When the reaction AlCpCl2* → AlCl2* + (Cp)* on Al/Sc-terminated Al3Sc(111) is calculated with r²SCAN+rVV10//rev-vdW-DF2 (remark: the same calculation in rev-vdW-DF2 missed its lab check; the surface itself rearranges; no saddle, as the path falls straight to the products), the maximum energy along the proposed reaction path, relative to the adsorbed reactant is 0.04 eV and the E<sub>max</sub> of the proposed path vs. gas-phase reactant is -1.82 eV.
When SiF<sub>2</sub>CH<sub>3</sub>(ads) → SiFCH<sub>3</sub>(ads) + F(ads) on CoSi(100) with mixed Co/Si termination is calculated with rev-vdW-DF2 (remark: this method missed its lab check; no saddle was found on the path; the top lies below the separated reactants or products), the maximum energy along the proposed reaction path, relative to the adsorbed reactant is 0.34 eV.
We ran optB88-vdW//rev-vdW-DF2 on the reaction AlH3(N(CH3)3)* → AlH3* + N(CH3)3* on Al-terminated θ-CuAl2(001) precovered with 8.2 Cl per nm² (supercell area of 1.46 nm²) (remark: the same calculation in rev-vdW-DF2 missed its lab check on clean surfaces' barriers; the surface itself rearranges; no saddle, and the path may rise further) and found that its maximum energy along the proposed reaction path, relative to the adsorbed reactant is 1.52 eV.
We ran rev-vdW-DF2 on the Al(CH<sub>2</sub>CHCH<sub>2</sub>)(C<sub>2</sub>H<sub>5</sub>)* fragmentation step giving Al(C<sub>2</sub>H<sub>5</sub>)* + CH<sub>2</sub>CHCH<sub>2</sub>* on a NiAl(110) slab with an Al/Ni mixed termination (remark: this method missed its lab check; no saddle was found on the path) and found that its maximum energy along the proposed reaction path, relative to the adsorbed reactant is 0.24 eV.
When the fragmentation Ta(HCl)NCl<sub>3</sub>(a) → TaNCl<sub>3</sub>(a) + HCl(a) on (10-11)-oriented ε-TaN with nitrogen termination is calculated with r²SCAN+rVV10//rev-vdW-DF2 (remark: the same calculation in rev-vdW-DF2 missed its lab check; the barrier may be far too high, as the path may not begin at the reactant's lowest pose; no saddle, as the path falls straight to the products; a reactant or product has no intact minimum; further bonds break past the saddle), the maximum energy along the proposed reaction path, relative to the adsorbed reactant is 0.63 eV.
When the reaction NO* → N* + O* on Si-terminated ZrSi2(021) (axes c < a < b) is calculated with r²SCAN+rVV10//rev-vdW-DF2 (remark: the same calculation in rev-vdW-DF2 missed its lab check; the surface itself rearranges; no saddle was found on the path), the maximum energy along the proposed reaction path, relative to the adsorbed reactant is 0.20 eV.
When the elementary step RuCl3* + * → RuCl2* + Cl* on Ru(0001) is calculated with rev-vdW-DF2 (remark: this method missed its lab check; no saddle, as the path falls straight to the products; the top lies below the separated reactants or products), the maximum energy along the proposed reaction path, relative to the adsorbed reactant is -0.08 eV.
We ran r²SCAN+rVV10//rev-vdW-DF2 on the reaction Al(acac)(CH3)2* → Al(acac)(CH3)* + CH3* on Co(0001) (acac: acetylacetonate) (remark: the same calculation in rev-vdW-DF2 missed its lab check; its magnetic state may differ from rev-vdW-DF2's; no saddle, as the path falls straight to the products; the top lies below the separated reactants or products) and found that its maximum energy along the proposed reaction path, relative to the adsorbed reactant is -0.01 eV and its E<sub>max</sub> of the proposed path vs. gas-phase reactant is -1.52 eV.
We ran rev-vdW-DF2 on the reaction Cu(hfac)(cod)* → Cu(cod)* + hfac* on Cu(111) (cod: 1,5-cyclooctadiene, hfac: hexafluoroacetylacetonate) (remark: this method missed its lab check; no saddle was found on the path) and found that its maximum energy along the proposed reaction path, relative to the adsorbed reactant is 0.10 eV and its E<sub>max</sub> of the proposed path vs. gas-phase reactant is -0.93 eV.
When the reaction Ru(chd)(CO)2* → Ru(CO)2* + chd* on Al-terminated RuAl(100) (chd: 1,3-cyclohexadiene) is calculated with optB88-vdW//rev-vdW-DF2 (remark: the same calculation in rev-vdW-DF2 missed its lab check; no saddle was found on the path), the maximum energy along the proposed reaction path, relative to the adsorbed reactant is 0.62 eV.
When the elementary step Rh(cyclo[C(CH<sub>2</sub>)CHCHCHCH])(CHD)* → Rh(CHD)* + cyclo[C(CH<sub>2</sub>)CHCHCHCH]* over Rh(211) (chd: 1,3-cyclohexadiene) is calculated with optB88-vdW//rev-vdW-DF2 (remark: the same calculation in rev-vdW-DF2 missed its lab check; a bond is so stretched that an adsorbate may be little more than its pieces; no saddle, as the path falls straight to the products), the maximum energy along the proposed reaction path, relative to the adsorbed reactant is 0.08 eV.
We ran RPBE//rev-vdW-DF2 on SiBr* dissociation to Br* + Si* over Si-terminated NbSi<sub>2</sub>(10-12) (remark: no saddle, as the path falls straight to the products) and found that its maximum energy along the proposed reaction path, relative to the adsorbed reactant is 0.74 eV.
We ran RPBE//rev-vdW-DF2 on the reaction TiNI* → TiN* + I* on N/Ti-terminated TiN(100) (remark: no saddle was found on the path) and found that its maximum energy along the proposed reaction path, relative to the adsorbed reactant is 1.13 eV.
When *SiH<sub>3</sub>Br → *SiH<sub>3</sub> + *Br over Mo(110) is calculated with rev-vdW-DF2 (remark: this method missed its lab check; it probably has a faster way to split; no saddle, as the path falls straight to the products), the maximum energy along the proposed reaction path, relative to the adsorbed reactant is 0.07 eV and the E<sub>max</sub> of the proposed path vs. gas-phase reactant is -2.47 eV.
We ran optB88-vdW//rev-vdW-DF2 on dissociation of adsorbed SiH<sub>2</sub>Br<sub>2</sub> into SiHBr<sub>2</sub>* and H* on Si-terminated C54 TiSi<sub>2</sub>(111) (remark: the same calculation in rev-vdW-DF2 missed its lab check; no saddle, as the path falls straight to the products; the top lies below the separated reactants or products) and found that its maximum energy along the proposed reaction path, relative to the adsorbed reactant is -0.04 eV and its E<sub>max</sub> of the proposed path vs. gas-phase reactant is -0.59 eV.
We ran RPBE//rev-vdW-DF2 on the reaction SiOH* → OH* + Si* on Ru/Si-terminated CsCl-type RuSi(110) (remark: no saddle was found on the path) and found that its maximum energy along the proposed reaction path, relative to the adsorbed reactant is 1.48 eV.